tetragonal YC2, [100], [001] shear strain component = +5.4%; PET-MAD-S 1.6 (machine-learned potential); total energy per atom referenced to zero strain 1.554 meV per atom; shear stress τ 0.716 GPa
CuAlSiTe4 (space group #82), -3% biaxial strain parallel to (001), zero out-of-plane strain; DFT (r2SCAN); calculated band gap Eg 1.0 eV
InSnCrF6 (space group #143); r2SCAN+rVV10 (remark: doubtful); E_form -2.6 eV/atom
FeRhPdGa (space group #216); DFT (r2SCAN); density of electronic states g(E) within roughly 0.2 eV on either side of the Fermi level 0.783 states/eV per atom; average electron speed at the Fermi level 2.870 10⁵ m/s; DOS spin polarization near EF -50.56 %; maximum spin magnetic moment on a single atom 3.283 Bohr magnetons
Sc4N2Se3 (space group #12); DFT (LDA); calculated band gap Eg 1.2 eV
Mg2TiO4 (space group #139); HLE16; calculated band gap Eg 1.6 eV
BaSrCa4P2Bi2 (space group I4mm); HSEsol; calculated band gap Eg 1.5 eV
K4CdAs2 (space group #166); DFT (PBEsol); E_form -0.4 eV/atom